[r²SCAN] MgYSc (space group P4/nmm), (100) surface, 8.4 Å film: surface energy = 1.15 J/m²